Computed values

## cristobalite-like GeSe2 (space group I-42d), interstitial C
r²SCAN+rVV10 results
carbon Bader net charge at a total defect charge of +2: -0.80 e
carbon Bader net charge at a total defect charge of +1: -1.03 e
carbon Bader net charge at a total defect charge of 0: -1.04 e
carbon Bader net charge at a total defect charge of -1: -1.13 e
carbon Bader net charge at a total defect charge of -2: -1.17 e

## a-InGaZnO₄ (cooling rate 3 K/ps), O atom (bonded to 1 In, 2 Ga and 1 Zn; 2.62 Å from the defect) at interstitial H (charge -1; as H on metal; nearest metals Ga at 1.6 Å, Zn at 1.8 Å, Zn at 2.5 Å, Ga at 2.6 Å and Zn at 2.7 Å)
HSE06 on r²SCAN geometries results
remark: such values missed their lab check; a learned potential made the glass; usually not the lowest form at this charge
oxygen-17 quadrupolar coupling C_Q: 2.15 MHz

## amorphous In-Ga-Zn oxide (In:Ga:Zn = 2:1:1), In atom (bonded to 4 O; to 5 O without the defect; 2.66 Å from the defect) at an O vacancy (charge 0; the missing O was bonded to 4 In; nearest metals In at 1.9 Å, In at 2.2 Å, In at 2.6 Å, In at 2.7 Å and Zn at 3.2 Å)
HSE06 on r²SCAN geometries results
remark: such values missed their lab check, which had only other elements; a learned potential made the glass
nuclear quadrupole interaction constant C_Q(¹¹⁵In): -251 MHz

## Al(C₂H₅)₃Cl* dissociation into Al(C₂H₅)₂Cl* and C₂H₅* on the Al/Rh-terminated RhAl(110) surface
r²SCAN+rVV10//rev-vdW-DF2 results
remark: this method puts whole depositions too far uphill
ΔE_rxn (species adsorbed separately): -0.85 eV

## reaction Co(acac)3(g) + AlI3(g) + 15/2 H2(g) → CoAl(s) + 6 CO(g) + 3/2 I2(g) + 9 CH4(g), acac: acetylacetonate
optB88-vdW//rev-vdW-DF2 results
remark: this method missed its lab check, putting depositions too far uphill
reaction energy from total electronic energies: 2.14 eV
Gibbs free energy change at 200 °C for gaseous reactants and products each at 1 bar: -3.19 eV
Gibbs free energy change at 300 °C for gaseous reactants and products each at 1 bar: -4.36 eV
Gibbs free energy change at 400 °C for gaseous reactants and products each at 1 bar: -5.50 eV

## the gas-phase reaction PdF2 → PdF + F
a collision-limit estimate on CCSD(T)//PBE0-D3(BJ) results
remark: not checked against measurements; spin-orbit coupling is treated only roughly; a ground state's spin is unsure
log10(k∞,max/s⁻¹) at 200 °C: -15.0
log10(k∞,max/s⁻¹) at 300 °C: -9.5
log10(k∞,max/s⁻¹) at 400 °C: -5.6

## TiO₂ in the rutile structure with Ga on 1 of the Ti sites and Li on 1 of the interstitial sites in 8 formula units, minimum-energy configuration among those examined, no residual stress, sp. gr. P1̄
PBEsol results
remark: not checked against measurements
lowest optical phonon frequency at q = 0 (25-atom cell, no non-analytic correction): 20 cm-1
highest Γ-point optical phonon frequency (25-atom cell, without LO-TO splitting): 800 cm-1

## silicon, substitutional Zn neighboring substitutional C, charge -1, spin 1/2, about Cs symmetry, nucleus: Zn with 1 C at 2.12 Å and 3 Si at 2.42 to 2.53 Å, part of the defect, 2.51 Å from the atom with the most spin
r²SCAN on HSE06 geometries results
zinc-67 nuclear quadrupole coupling constant (NQCC): 27.2 MHz
net spin within the atom's Voronoi cell: 0.106 electrons